First-principles data

Q: What does r2SCAN meta-GGA give for Mn substituting for Mo at the coincidence interface of tetragonal MoSi2(110) with Si-terminated 3C-SiC(111) (substituting on the most compressed Mo site, one solute atom per 0.71 nm², matched at 4:9 surface cells, rotated by 0.1°, SiC strained by -2% and -2.3%) (remark: not checked against measurements; an idealized interface, with no sites tried inside the SiC)?
A: The energy of the segregated solute minus that of the solute on a substitutional site in bulk MoSi₂ is -0.42 eV.

Q: What does DFT (PBEsol) give for C substituting for Si at the coincidence interface of tetragonal MoSi2(110) with O-terminated α-quartz SiO2(0001) (one solute atom per 1.59 nm², matched at 9:7 surface cells, rotated by 19°, SiO2 strained by 4.4% and 4%) (remark: not checked against measurements; an idealized interface, with no sites tried inside the SiO2; the partner has distorted; the solute relaxes over 1 Å off that site)?
A: The energy change on moving the solute from a substitutional site in bulk MoSi₂ to the most stable segregation site is -2.01 eV.